{"compound": "germanium-I", "system": "Cr_i, 1 × 10^20 defects per cm^3, each with charge +1 and 5 unpaired electrons, no phonon scattering by free carriers", "method": "r²SCAN + T-matrix and Boltzmann transport", "remark": "this method missed its lab check on dopants that give free carriers; leaves out scattering by the defect's spin or reorientation", "lattice thermal conductivity at 300 K with defect scattering from force-constant changes only (defect mass neglected) [W m⁻¹ K⁻¹]": 44.3}
{"compound": "C", "space_group": "Fd-3m", "system": "Mo on C's site, charge +2, Mo relaxed off the site, no free-carrier scattering", "method": "r²SCAN + T-matrix and Boltzmann transport", "remark": "this method missed its lab check on dopants that give free carriers; rough, as it's largely extrapolated to long waves", "lattice part of the thermal conductivity at 300 K with 1 × 10²¹ defects per cm³ [W m⁻¹ K⁻¹]": 115}
{"compound": "3C-silicon carbide", "system": "Cl_C, charge state +2, 1 unpaired electron, free-carrier scattering neglected", "method": "HSE06 (partly with r²SCAN force constants) + T-matrix and Boltzmann transport", "remark": "the same calculation in r2SCAN missed its lab check on dopants that give free carriers; the defect's scattering is probably a little low; leaves out scattering by the defect's spin or reorientation; may not be converged in the phonon mesh; from a small supercell, whose images affect the defect strongly", "300 K lattice thermal conductivity at a defect density of 1E17 cm-3 [W m⁻¹ K⁻¹]": 539, "lattice thermal conductivity κL (300 K, 1e18 defects/cm³) [W m⁻¹ K⁻¹]": 524, "lattice thermal conductivity κl (300 K, 1e19 defects/cm³) [W m⁻¹ K⁻¹]": 432, "kph (300 K, defect conc. 1e20 cm⁻³) [W m⁻¹ K⁻¹]": 252, "lattice part of the thermal conductivity at 300 K with 1 × 10²¹ defects per cm³ [W m⁻¹ K⁻¹]": 117}
{"compound": "wurtzite BeO", "space_group": "P63mc", "system": "P on Be's site, charge +1, no free-carrier scattering, 1e20 defects/cm³", "method": "HSE06 (partly with r²SCAN force constants) + T-matrix and Boltzmann transport", "remark": "the same calculation in r2SCAN missed its lab check on dopants that give free carriers; the defect's scattering is probably a little low; from a small supercell, whose images affect the defect strongly", "lattice thermal conductivity perpendicular to the c axis at 300 K [W m⁻¹ K⁻¹]": 118, "lattice thermal conductivity along the c axis at 300 K [W m⁻¹ K⁻¹]": 123}
{"compound": "wurtzite aluminum nitride", "space_group": "P63mc, hexagonal", "system": "As_i, 1 × 10²⁰ cm⁻³ neutral defects, each with 1 unpaired spin", "method": "PBEsol (partly with r²SCAN force constants) + T-matrix and Boltzmann transport", "remark": "the same calculation in r2SCAN missed its lab check; leaves out scattering by the defect's spin or reorientation", "lattice thermal conductivity perpendicular to the c axis at 300 K [W m⁻¹ K⁻¹]": 87.7, "lattice thermal conductivity along the c axis at 300 K [W m⁻¹ K⁻¹]": 90.0}
{"compound": "boron nitride (BN)", "space_group": "F-43m, cubic", "system": "H_N, charge q = 0, with off-site relaxation of H", "method": "r²SCAN + T-matrix and Boltzmann transport", "remark": "this method missed its lab check", "300 K lattice thermal conductivity at a defect density of 1E17 cm-3 [W m⁻¹ K⁻¹]": 810, "lattice thermal conductivity κL (300 K, 1e18 defects/cm³) [W m⁻¹ K⁻¹]": 774, "lattice thermal conductivity κl (300 K, 1e19 defects/cm³) [W m⁻¹ K⁻¹]": 599, "kph (300 K, defect conc. 1e20 cm⁻³) [W m⁻¹ K⁻¹]": 280, "lattice part of the thermal conductivity at 300 K with 1 × 10²¹ defects per cm³ [W m⁻¹ K⁻¹]": 89.3}
{"compound": "wurtzite zinc oxide", "space_group": "P63mc, hexagonal", "system": "B_i, q = +3, without phonon-carrier scattering, orientational average", "method": "HSE06 (partly with r²SCAN force constants) + T-matrix and Boltzmann transport", "remark": "the same calculation in r2SCAN missed its lab check on dopants that give free carriers; the defect's scattering is probably a little low; rough, as an atom is too loosely held to be harmonic", "300 K lattice thermal conductivity at a defect density of 1E17 cm-3 [W m⁻¹ K⁻¹]": 53.9, "lattice thermal conductivity κL (300 K, 1e18 defects/cm³) [W m⁻¹ K⁻¹]": 51.8, "lattice thermal conductivity κl (300 K, 1e19 defects/cm³) [W m⁻¹ K⁻¹]": 40.1, "kph (300 K, defect conc. 1e20 cm⁻³) [W m⁻¹ K⁻¹]": 18.0, "lattice part of the thermal conductivity at 300 K with 1 × 10²¹ defects per cm³ [W m⁻¹ K⁻¹]": 5.36}
{"compound": "wurtzite indium nitride", "space_group": "P63mc, hexagonal", "system": "Zr_In, charge state +1, free-carrier scattering neglected, defect concentration 1 × 10²⁰ cm⁻³, directionally averaged", "method": "r²SCAN + T-matrix and Boltzmann transport", "remark": "this method missed its lab check on dopants that give free carriers; the defect's scattering is probably a little low", "κL (300 K, boundary MFP 20 nm) [W m⁻¹ K⁻¹]": 11.0, "κL (300 K, boundary MFP 100 nm) [W m⁻¹ K⁻¹]": 26.9, "κL (300 K, boundary MFP 1000 nm) [W m⁻¹ K⁻¹]": 54.6}
{"compound": "wurtzite GaN", "space_group": "P63mc", "system": "Nb on Ga's site, charge +1, 1 unpaired electron, no free-carrier scattering, 1e20 defects/cm³", "method": "PBEsol (partly with r²SCAN force constants) + T-matrix and Boltzmann transport", "remark": "the same calculation in r2SCAN missed its lab check on dopants that give free carriers; the defect's scattering is probably a little low; leaves out scattering by the defect's spin or reorientation; from a small supercell, whose images affect the defect strongly; sensitive to a small gap between the defect's levels", "lattice thermal conductivity perpendicular to the c axis at 300 K [W m⁻¹ K⁻¹]": 106, "lattice thermal conductivity along the c axis at 300 K [W m⁻¹ K⁻¹]": 99.4}
{"compound": "cubic indium arsenide", "space_group": "F-43m, cubic", "system": "Bi_As, charge-neutral", "method": "r²SCAN + T-matrix and Boltzmann transport", "remark": "this method missed its lab check; the host's gap nearly or wholly closes in this functional", "300 K lattice thermal conductivity at a defect density of 1E17 cm-3 [W m⁻¹ K⁻¹]": 24.1, "lattice thermal conductivity κL (300 K, 1e18 defects/cm³) [W m⁻¹ K⁻¹]": 23.5, "lattice thermal conductivity κl (300 K, 1e19 defects/cm³) [W m⁻¹ K⁻¹]": 20.4, "kph (300 K, defect conc. 1e20 cm⁻³) [W m⁻¹ K⁻¹]": 13.4, "lattice part of the thermal conductivity at 300 K with 1 × 10²¹ defects per cm³ [W m⁻¹ K⁻¹]": 6.58}
{"compound": "β-Si3N4", "space_group": "P63/m", "system": "Rh on Si's site, charge +1, no free-carrier scattering, 1e20 defects/cm³, averaged over directions", "method": "r²SCAN + T-matrix and Boltzmann transport", "remark": "this method missed its lab check on dopants that give free carriers; the defect's scattering is probably a little low; may not be converged in the phonon mesh; this method makes the pure crystal's conductivity far too high", "κL (300 K, defect IFC perturbation only) [W m⁻¹ K⁻¹]": 87.5}
{"compound": "diamond cubic silicon", "space_group": "Fd-3m, cubic", "system": "Ru_i, defect conc. 1E20/cm³, zero charge, 2 unpaired e⁻", "method": "r²SCAN + T-matrix and Boltzmann transport", "remark": "this method missed its lab check; leaves out scattering by the defect's spin or reorientation", "κL (300 K, boundary MFP 20 nm) [W m⁻¹ K⁻¹]": 12.9, "κL (300 K, boundary MFP 100 nm) [W m⁻¹ K⁻¹]": 23.9, "κL (300 K, boundary MFP 1000 nm) [W m⁻¹ K⁻¹]": 35.8}
{"compound": "zinc-blende GeSi", "space_group": "F-43m", "system": "interstitial Au, ordered model, charge +1, no free-carrier scattering", "method": "PBEsol (partly with r²SCAN force constants) + T-matrix and Boltzmann transport", "remark": "the same calculation in r2SCAN missed its lab check on dopants that give free carriers; may not be converged in the phonon mesh; rough, as it's largely extrapolated to long waves; the real, disordered material conducts heat much less well; rough, as an atom is too loosely held to be harmonic", "lattice part of the thermal conductivity at 300 K with 1 × 10²¹ defects per cm³ [W m⁻¹ K⁻¹]": 6.92}
{"compound": "α-Al2O3", "space_group": "R-3c", "system": "Bi on Al's site, charge +2, no free-carrier scattering, 1e20 defects/cm³, averaged over directions", "method": "PBEsol (partly with r²SCAN force constants) + T-matrix and Boltzmann transport", "remark": "the same calculation in r2SCAN missed its lab check on dopants that give free carriers; the defect's scattering is probably a little low; may not be converged in the phonon mesh", "κL (300 K, boundary MFP 20 nm) [W m⁻¹ K⁻¹]": 10.0, "κL (300 K, boundary MFP 100 nm) [W m⁻¹ K⁻¹]": 14.6, "κL (300 K, boundary MFP 1000 nm) [W m⁻¹ K⁻¹]": 19.6}
{"compound": "beta-Ga2O3", "space_group": "C2/m", "system": "Ce on Ga's site, octahedral Ga site, charge +1, no free-carrier scattering, 1e20 defects/cm³, axes b < c < a", "method": "HSE06 (partly with r²SCAN force constants) + T-matrix and Boltzmann transport", "remark": "the same calculation in r2SCAN missed its lab check on dopants that give free carriers; the defect's scattering is probably a little low", "lattice thermal conductivity along the a axis at 300 K [W m⁻¹ K⁻¹]": 9.08, "b-axis lattice thermal conductivity κ_lat at 300 K [W m⁻¹ K⁻¹]": 14.8, "lattice contribution to the thermal conductivity normal to both the a and b axes at 300 K [W m⁻¹ K⁻¹]": 11.9}
{"compound": "indium gallium zinc oxide (ZnInGaO4)", "space_group": "R3m, rhombohedral", "system": "K_In, orientationally averaged, ordered configuration, -2 charge state, without scattering by free carriers", "method": "HSE06 (partly with r²SCAN force constants) + T-matrix and Boltzmann transport", "remark": "the same calculation in r2SCAN missed its lab check on dopants that give free carriers; the defect's scattering is probably a little low; the real, disordered material conducts heat much less well", "300 K lattice thermal conductivity at a defect density of 1E17 cm-3 [W m⁻¹ K⁻¹]": 24.6, "lattice thermal conductivity κL (300 K, 1e18 defects/cm³) [W m⁻¹ K⁻¹]": 24.6, "lattice thermal conductivity κl (300 K, 1e19 defects/cm³) [W m⁻¹ K⁻¹]": 24.2, "kph (300 K, defect conc. 1e20 cm⁻³) [W m⁻¹ K⁻¹]": 21.4, "lattice part of the thermal conductivity at 300 K with 1 × 10²¹ defects per cm³ [W m⁻¹ K⁻¹]": 12.9}